First-principles data

With HSE06 + SOC, we obtain for PdK2Se2 [No. 71] an undoped a-axis Seebeck coefficient at 900 K of -585 μV K⁻¹, an intrinsic b-axis thermopower at 900 K of 21 μV K⁻¹ and a Seebeck tensor component Scc at 900 K without doping of 259 μV K⁻¹.
With r2SCAN + SOC, we obtain for CaGe2 (calcium digermanide) [No. 164] (remark: The undoped crystal's own electrons and holes change the coefficient by 10 μV/K or more up to 10²⁰ per cm³ at 300 K, up to 10²⁰ at 600 K and up to 10²⁰ at 900 K, and the second set's often at heavier doping and lower temperature too. Those values, of which some even have their sign reversed, hang on the overlap, and on giving electrons and holes the same relaxation time. r2SCAN can close a real gap. HSE06 gives these bands no gap) an undoped a-axis Seebeck coefficient at room temperature of -37 μV K⁻¹, an undoped a-axis Seebeck coefficient at 600 K of -64 μV K⁻¹ and an undoped a-axis Seebeck coefficient at 900 K of -81 μV K⁻¹.